With rev-vdW-DF2, we obtain for B* on Mo(321) with 16.2 pre-adsorbed B* per nm² (1.11 nm² cell) (remark: the search may have missed a lower arrangement of the layer) a shortest bond from adsorbate B to surface B of 1.62 Å and a shortest bond from adsorbate B to surface Mo of 2.33 Å.

Calculations on an O atom (bonded to 3 In and 1 Ga; 2.91 Å from the defect) at an O vacancy (charge +2; the missing O was bonded to 3 In and 1 Ga; nearest metals In at 2.3 Å, In at 2.4 Å, Ga at 2.4 Å, In at 2.5 Å and Ga at 3.7 Å) in amorphous In-Ga-Zn-O (In:Ga:Zn = 3:2:1) with r2SCAN meta-GGA (remark: not checked against measurements; a learned potential made the glass; without the cell's charged background, about 0.2 eV higher per unit of positive charge; with the core hole its sign may differ) yield an initial-state O 1s binding-energy shift (relative to its element's mean in the defect-free film) of 0.51 eV and an initial-state O 1s binding-energy shift (relative to the same atom without the defect) of 0.45 eV.

With r2SCAN on HSE06 geometries, we obtain for C on O's site next to Ga on Al's site in α-Al2O3 (space group R-3c) (charge 0, spin 1, about C1 symmetry, nucleus: C with 1 Ga at 1.90 Å and 3 Al at 1.94 to 2.13 Å, part of the defect and with the most spin) (remark: in a test radical the isotropic part was over 25% off the all-electron value) an isotropic ¹³C hyperfine coupling a of 79.3 MHz and an axial ¹³C hyperfine coupling b (A∥ = a + 2b) of -35.1 MHz.

Calculations on the fourth transition state in the aqueous cleavage of the Si-O bond of SiF3-OHf(OH)3 (a cluster model of a silicate of Hf) by F⁻ (3 further explicit waters, etchant at 1 mol/L, associative path; at this point: Si-O breaks) with B3LYP-D4/C-PCM yield a Si-O distance (bond to the leaving group) of 2.910 Å and a magnitude of the imaginary frequency of 77 cm-1.

Calculations on an ordered monolayer of the phosphonic acid C12H27O3P (R-PO(OH)2 → RPO3H* + ½ H2, R = dodecyl) on bare RuAl(110) surface (3.99 molecules per nm², 1 per cell) with rev-vdW-DF2 (remark: this kind of calculation missed its lab check; r2SCAN+rVV10's magnetism here may be an artefact; such tilts were far too large) yield a tilt of the tails from the surface normal of 45 degrees.

Calculations on an H atom (neighbours Zn at 1.58 Å (which has 4 O), Zn at 1.90 Å (4 O); nearest O at 2.32 and 2.70 Å) at an O vacancy with one H 2.7 Å away (charge -1; as H on metal; the missing O was bonded to 1 In and 3 Zn; the metals nearest to the vacant site are In at 1.4 Å, Zn at 2.2 Å, Zn at 2.4 Å, Zn at 3.0 Å and In at 3.2 Å) in amorphous InGaZnO4 with HSE06 on r2SCAN geometries (remark: such values missed their lab check, which had only other elements; a learned potential made the glass; metals trap two of the electrons, and in HSE06 such forms are almost never as stable as charge +1; includes a lasting rearrangement of the glass) yield a quadrupole coupling C_Q of ²H of 0.078 MHz and a field-gradient asymmetry η of 0.14.

Calculations on the first intermediate in the aqueous cleavage of the Sc-O bond of Sc(OH)2(H2O)-OSi(OH)3 (a cluster model of a silicate of Sc) by HF2⁻ (3 further explicit waters, etchant at 1 mol/L, a path on which the metal first binds the new group; at this point: with the bond whole and a new group other than water on the metal) with B3LYP-D4/C-PCM yield a Sc-O distance (bond to the leaving group) of 2.077 Å, a Sc-F distance (new bond) of 1.962 Å and an angle between the new bond and the bond to the leaving group of 170 degrees.

With r2SCAN+rVV10, we obtain for the reaction Si3H8(g) → SiH(SiH3)2* + H* (dissociative adsorption) at facing atoms of two dimer rows (bare Si and bare Si) on clean Si(001)-2×1 (2.36 nm² cell) (remark: this method missed its lab check on barriers; a state with two lone dangling bonds may have a lower, spin-polarized form; no saddle was found; the barrier from the intact adsorbed state is unknown) an activation barrier (from the start of the path) of 0.00 eV.